Q: What does r2SCAN give for orthorhombic ordered Ga0.2Sc0.8N (Imm2)?
A: The formation energy is -1.57 eV per atom.

Q: What does optB86b-vdW give for monoclinic ScGe2SbSeS4 (Cm) (remark: doubtful: it includes the strain energy of another functional's geometry)?
A: The formation energy is -0.77 eV per atom.

Task: estimate the r2SCAN result for orthorhombic AgPt2Pd2La (Imm2) (remark: without LO-TO splitting).
Answer: ω_max(Γ) 255 cm-1

Q: What does PBEsol give for tetragonal CuW4 (I4/mmm)?
A: The lowest optical-branch frequency at the BZ center (negative for an imaginary mode) is 94.90 cm-1, the phonon-induced electrical resistivity parallel to the basal plane at 300 K is 75.72 μΩ cm, the phonon-limited electrical resistivity ρc at 300 K is 69.78 μΩ cm, the electron-phonon coupling constant λ is 0.981 and the electron mean free path at 300 K is 2.882 nm.